DFT results

Ni1 Pt1 in Cm, monoclinic by r2SCAN -> first-neighbor distance r(Ni–Pt) 2.54 Å, distance between nearest nickel atoms 2.58 Å
Cr3 Ni1 P2 in Pmc21, orthorhombic by r2SCAN -> first-neighbor distance r(Ni–P) 2.19 Å, first-neighbor distance r(Cr–P) 2.28 Å
Sr6PdPt in R-3 by r2SCAN -> first-neighbor distance r(Sr–Pt) 3.01 Å, first-neighbor distance r(Sr–Pd) 3.05 Å
Cu1 La2 Pd4 Si3 in P-4m2, tetragonal by r2SCAN -> first-neighbor distance r(Pd–Si) 2.42 Å, first-neighbor distance r(Pd–Cu) 2.50 Å, first-neighbor distance r(La–Cu) 3.21 Å